Calculated properties

Formula	Space group	Case	Theory	Remark	net spin moment [Bohr magnetons per atom]
FePtNi	-	slab cut parallel to the (100) plane, thickness ≈ 8 Å, indices referred to the ordered cell, Co substituted for the outermost Fe	DFT-r2SCAN	-	1.22
Fe(001) surface	Fm-3m	6.8 Å thick film	vdW-DF-C09	doubtful	2.50
ZrTaCoSi2	I-4m2	-	DFT-r2SCAN	-	0.41
BaVRuO6(11-20) surface	P312	10.2 Å thick film	HSE12	not the ground state	0.11
Tl2RuCl2Br4	C2/m	-	DFT-PBEsol	-	0.22
BaMnP(100) surface	P4/nmm	5.7 Å thick film	DFT-PBEsol	-	0.58
VNi8	I4/mmm	-	DFT-r2SCAN	-	0.31
IrRhCo2	I-4m2	(100) surface, 3.6 Å film	vdW-DF-cx	-	1.16
NbMnRuIr(110) surface	F-43m	8.7 Å thick film	DFT-PBEsol	-	0.98
CrWN2(11-20) surface	R3m	8.5 Å thick film	DFT-r2SCAN	not the ground state	0.83
PuPt2Si2	P4/nmm	-	OFR2	not the ground state	1.02
FePt2Ni(100) surface	I-4m2	9.3 Å thick film	DFT (LDA)	-	1.08
Ti4Fe2As3(010) surface	Amm2	11.1 Å thick film	DFT-r2SCAN	doubtful	0.43
DyAgSn(10-10) surface	P6_3mc	4.1 Å thick film	DFT-PBEsol	-	1.60
MoCo2	-	(001) film, about 8 Å thick ({0001} on the underlying hexagonal axes)	DFT-PBEsol	-	0.25
full-Heusler Ni2MnSn(110) surface	-	4.2 Å thick film	DFT-PBEsol	-	1.11
MgFe6Ge6(10-11) surface	P6/mmm	11.3 Å thick film	DFT-PBEsol	-	0.70
Nb2Pt	-	(101) film, about 12 Å thick, with V for the outermost Nb	DFT-PBEsol	-	0.21
Fe3Al(100) surface	I4/mmm	10.0 Å thick film	DFT-HSE06	doubtful: the run may have ended in a false, metastable or unconverged electronic or spin state	2.05
Rh5CoAl4(110) surface	P4/mmm	8.3 Å thick film	DFT-HSE06	-	0.30
IrCo2Ag(11-20) surface	R-3m	6.6 Å thick film	DFT-PBEsol	-	0.89
RhCo8(100) surface	I4/mmm	11.2 Å thick film	DFT-r2SCAN	-	1.81
Ti2Pd5Cu	I4/mmm	-	DFT-r2SCAN	-	0.14
Fe2Co3Pd3(11-20) surface	P3m1	6.6 Å thick film	DFT-PBEsol	-	1.51
GdCrO4(110) surface	I4_1/amd	5.1 Å thick film	HSE12s	-	1.33
Pr2O2Te	I4/mmm	-	DFT-HSE06	-	0.80
CrRh3(100) surface	I4/mmm	3.7 Å thick film	TASK	doubtful	0.15
CoNi3Mn4	Im-3m	-	rMS-RPBEl	-	2.35
Pd2Mn3Ni2	Fmm2	-	DFT-PBEsol	doubtful	0.68
NiAs-type CoSb(11-20) surface	-	5.7 Å thick film	r2SCAN+rVV10	doubtful	0.31
GdAl2Si2	P-3m1	(11-20) surface, 8.3 Å film	r2SCAN+SOC	-	1.55
Ca2MnI6	P-31m	two-dimensional (2D) nanosheet, 1 monolayer	BLYP+SOC	-	0.56